## β-Si3N4(0001) surface with 6.0 OH/nm² and 6.0 NH/nm², ordered monolayer of the silanetriol C12H25F3O3Si (O-H* + R-Si(OH)3 → O-Si(OH)2R* + H2O, R = 12,12,12-trifluorododecyl)
r²SCAN+rVV10 on rev-vdW-DF2 geometries results
remark: this kind of calculation missed its lab check; the silanes aren't cross-linked
surface coverage giving the lowest energy per molecule, out of 2 and 4: 2.00 molecules/nm²

## gaseous YMeCl2, name: dichloro(methyl)yttrium
binary-encounter-Bethe (BEB) theory on G0W0 levels//ωB97X-D3(BJ) results
remark: not checked against measurements
total ionization cross section at an incident electron energy of 70 eV: 15.1 Å²
total ionization cross section at an incident electron energy of 100 eV: 14.3 Å²
total ionization cross section at an incident electron energy of 200 eV: 11.0 Å²
total ionization cross section at an incident electron energy of 500 eV: 6.29 Å²
total ionization cross section at an incident electron energy of 1000 eV: 3.77 Å²

## WO3 in P21/c, Pd on W's site
G₀W₀@r²SCAN + r²SCAN relaxation energies results
remark: less sure for a partly filled d or f shell; the host's gap is unsure; not converged with the cell's size; not checked against measurements
(+/−) defect level above the top of the valence band: 1.15 eV
(−/2−) defect level above the top of the valence band: 1.09 eV
(2−/3−) defect level above the top of the valence band: 2.53 eV

## gaseous MgCpH, name: (cyclopentadienyl)hydridomagnesium
binary-encounter-Bethe (BEB) theory on Hartree-Fock orbitals with an ωB97M-V threshold results
remark: this method missed its lab check
maximum total ionisation cross section by electron impact: 13.7 Å²

## amorphous In-Ga-Zn oxide (In:Ga:Zn = 1:4:1), Ga atom (neighbours O at 1.82, 1.83, 1.85 and 1.86 Å; nearest metal Ga at 3.05 Å), defect-free, quenched sample 3
r²SCAN ΔSCF results
remark: not checked against measurements; a learned potential made the glass
Ga 2p chemical shift in binding energy, referenced to the average of all Ga sites in the defect-free film: -0.12 eV

## amorphous In-Ga oxide (In:Ga = 2:1), Ga atom (bonded to 4 O at 1.81 to 1.95 Å), defect-free, quenched sample 3
HSE06 on r²SCAN geometries results
remark: such values missed their lab check; a learned potential made the glass
⁷¹Ga QCC (C_Q): -11.1 MHz

## a-InZnO (In:Zn = 2:1), O atom (bonded to 4 In; 3.32 Å from the defect) at interstitial H (charge +1; as a hydroxyl; nearest metals Zn at 2.4 Å, In at 2.6 Å, Zn at 2.8 Å, In at 2.9 Å and In at 2.9 Å)
HSE06 on r²SCAN geometries results
remark: such values missed their lab check; a learned potential made the glass
¹⁷O QCC (C_Q): 2.28 MHz

## A-lanthanum oxide, Y(La)–v(O) pair, charge +1, spin 1/2, on the O site with 6 La at a mean 2.73 Å, about Cs symmetry, nucleus: La with 7 O at 2.35 to 2.74 Å, 7.33 Å from the atom with the most spin
DFT-HSE06 results
remark: the isotropic part lacks core polarization
isotropic part of the ¹³⁹La hyperfine tensor: 11.4 MHz
axial component T of the ¹³⁹La A-tensor (A∥ = a_iso + 2T): 0.20 MHz

## one Pd adatom on adsorbate-free anatase TiO2(101)
transition-state theory on HSE06//r²SCAN+rVV10 with r²SCAN+rVV10's prefactor results
remark: the same calculation in r2SCAN+rVV10 missed its lab check on barriers; only a scale, as the barrier is under 3 kT
k_hop per path along the easiest direction (T = 25 °C): 3.9e+12 s⁻¹
k_hop per path along the easiest direction (T = 100 °C): 4.5e+12 s⁻¹
k_hop per path along the easiest direction (T = 250 °C): 5.3e+12 s⁻¹
k_hop per path along the easiest direction (T = 400 °C): 5.8e+12 s⁻¹

## SiH3SiH2SiH2 adsorbed on Co/Si-terminated CoSi(100) precovered with 1.9 (EtCp) per nm², 1.56 nm² cell
rev-vdW-DF2 results
Bader charge on the adsorbate (net): -0.01 e
ΔWF on adsorption: 0.09 eV
highest harmonic vibrational frequency of the adsorbate: 2112 cm⁻¹

## gaseous Cu(nacnac)(CNMe), name: (N,N'-dimethyl-2,4-pentanediiminato)(methyl isocyanide)copper
PBE0-D3(BJ)//ωB97X-D3(BJ) results
remark: not checked against measurements; the ion is at best metastable; a dipole-bound anion wouldn't show in this basis
adiabatic electron affinity: -0.08 eV

## hydroxylated alpha-Al2O3 (0001) surface with 15.3 bridging OH groups per square nanometre, reaction O-AlMe(OiPr)* + OH → O-Al(OH)(OiPr)* + Me (ligand's substitution by a radical; following O-H* + AlMe2(OiPr) → O-AlMe(OiPr)* + CH4; the grafted Al is bonded to one O and one OH of the surface), periodic surface cell, 1.37 nm²
r²SCAN+rVV10 results
remark: not checked against measurements
energy of the separated products relative to the separated reactants: -2.14 eV
ΔE_rxn from the separated reactants to the adsorbed products, prior to desorption: -2.42 eV
desorption energy of the volatile product: 0.28 eV

## wurtzite AlN in P63mc, Fe on Al's site, charge -1, spin 2, about Cs symmetry, nucleus: N with 3 Al at 1.84 Å and 1 Fe at 2.08 Å, 2.08 Å from the atom with the most spin
PBEsol on HSE06 geometries results
remark: not a gapped ground state in this method
isotropic hyperfine parameter A_iso of ¹⁴N: 2.44 MHz
axial part b of the ¹⁴N hyperfine interaction (A∥ = a_iso + 2b): 0.62 MHz
¹⁴N nuclear quadrupole coupling constant: -0.33 MHz
net spin within the atom's Voronoi cell: 0.090 electrons

## (CH3)2NNH2(ads) → N(CH3)2(ads) + NH2(ads) on Cp-precovered Rh(111) (1.9 (Cp) per nm²), cell cross-section 1.57 nm^2
harmonic transition-state theory on rev-vdW-DF2 results
remark: this method missed its lab check on clean surfaces' barriers; may be too fast, as any rise to the separated fragments isn't counted
log10 k_fwd (s⁻¹) at 200 °C: 10.1
log10 k_fwd (s⁻¹) at 300 °C: 10.5
log10 k_fwd (s⁻¹) at 400 °C: 10.9

## bare Cu(110) substrate, ordered monolayer of the thiol C6H6S (R-SH → RS* + ½ H2, R = phenyl)
rev-vdW-DF2 results
remark: not checked against measurements; without the metal adatoms that real thiolates bind; a thicker slab binds a little more weakly; a small difference, which magnifies errors; at one density or more, a ring has leant over, and binds through its carbons
energy change per molecule added on taking the packing density from 3.19 to 3.72 per nm² (negative if energy is released): -1.2 eV

## a shorted capacitor of polar (Pca21) Hf0.5Zr0.5O2 (001) between Ti-ended TiN(111) electrodes, 8 cation planes thick, ordered alloy, rock-salt TiN strained to fit the film, single domain, polarization counted from cubic fluorite, with Ga in place of all the outermost cations and 1/2 O removed for each outermost cation at its top interface, polarized toward the top interface
RPBE on r²SCAN+rVV10 geometries results
remark: the same calculation in HSE06 missed its lab check; an interface reacted
Schottky barrier for electrons Φ_Bn (P away from the contact): 0.88 eV
n-type Schottky barrier with polarisation pointing towards the interface: 1.46 eV
hole barrier height for polarization directed away from the interface: 3.28 eV
p-type SBH (polarization into the interface): 2.70 eV